compound  case  functional  remark  result
pristine copper (111) substrate  C atom (bonded to 3 H and Al; one of 2 alike) of intact adsorbed AlMe2(OiPr), coverage 0.67 per nm²  RPBE ΔSCF on r2SCAN+rVV10 geometries  its lab check passed, but had no case like this  BE(C 1s) relative to the Fermi edge with single-line experimental calibration 282.92 eV
V_As near the HfO2/GaAs(110) interface  3.1 Å into the GaAs from interface 1, the upper (110) face of GaAs against HfO2, at a site bonded to 4 Ga  TASK  one site in one model; the defect moves or rebonds away from this site; the same calculation in HSE06 missed its lab check  thermodynamic charge-state transition energy (+1/-1) from the valence band top of GaAs 0.52 eV
α-aluminium oxide  Zn_Al-Ga_Al, charge +1, spin 1, about C1 symmetry, nucleus: Ga with 6 O at 1.88 to 2.08 Å, part of the defect, 4.92 Å from the atom with the most spin  HSE06  HSE06, which gave the structure, may spread the hole too far  nuclear quadrupole coupling constant (NQCC) of gallium-69 14.0 MHz; electric field gradient asymmetry parameter 0.02; site spin magnetisation (Voronoi-cell integration) -0.001 electrons; integrated s spin density inside the atomic PAW sphere -0.002 electrons; atomic p spin population ρ_p (PAW sphere) -0.002 electrons; d contribution to the site's PAW-sphere spin magnetisation 0.002 electrons
a-GaZnO (Ga:Zn = 1:5)  H atom (neighbours Zn at 1.67 Å (which has 3 O), Zn at 1.75 Å (3 O); nearest O at 2.67 and 2.69 Å) at an O vacancy holding one H (charge +1; as H on metal; the missing O was bonded to 5 Zn; nearest metals Zn at 2.1 Å, Zn at 2.1 Å, Zn at 2.4 Å, Zn at 2.4 Å and Zn at 2.8 Å)  r2SCAN  such values missed their lab check, which had only other elements; a learned potential made the glass  ²H quadrupole coupling C_Q (eQV_zz/h) -0.036 MHz; quadrupolar asymmetry parameter η_Q 0.79